rev-vdW-DF2 gives CH3C(C)CC(CH3)CHO adsorbed on Ru(10-11) (remark: this method missed its lab check) a formation energy E<sub>f</sub> with respect to gaseous CH<sub>4</sub>, H<sub>2</sub>O and H<sub>2</sub> of 4.76 eV.
r²SCAN+rVV10//rev-vdW-DF2 gives Mo(CO) adsorbed on the Mo(110) surface (remark: the same calculation in rev-vdW-DF2 missed its lab check) an energy of formation from Mo(s), CH<sub>4</sub>(g), H<sub>2</sub>O(g) and H<sub>2</sub>(g) of 1.91 eV.
RPBE//rev-vdW-DF2 predicts that c-C(CH<sub>2</sub>CH<sub>3</sub>)(O)CCCHCH/Rh(211) (remark: the same calculation in rev-vdW-DF2 missed its lab check) has a formation energy E<sub>f</sub> with respect to gaseous CH<sub>4</sub>, H<sub>2</sub>O and H<sub>2</sub> of 9.62 eV.
HISS predicts that O interstitial in amorphous InGaZnO<sub>4</sub> (cooling rate 3 K/ps) (at a site where it rests at charge 0 as a peroxide ion, with O bonded to Zn at 1.97 Å, Ga at 2.11 Å, In at 2.29 Å, and O bonded to Zn at 2.08 Å, Zn at 2.14 Å, Fermi level at the conduction band minimum, against ½O2) (remark: a learned potential made the glass; not checked against measurements, and a related check on crystals missed; a single hole may be bound too weakly; one site in one model) has a formation energy of the defect in the -1 charge state of -0.17 eV.
r²SCAN+rVV10//rev-vdW-DF2 predicts that Ir(CF<sub>3</sub>C(O)CC(CF<sub>3</sub>)O)* on Ir(111) (remark: the same calculation in rev-vdW-DF2 missed its lab check) has an E<sub>f</sub> [Ir(s)/H<sub>2</sub>O(g)/CH<sub>4</sub>(g)/HF(g)/H<sub>2</sub>(g) references] of 10.78 eV.
RPBE//rev-vdW-DF2 predicts that SiI2CH3 adsorbed on Si-terminated hexagonal MoSi2(10-11) (remark: the same calculation in rev-vdW-DF2 missed its lab check; the surface itself rearranges) has a reaction energy of formation from gaseous CH<sub>4</sub>, SiH<sub>4</sub>, HI and H<sub>2</sub> of -0.91 eV.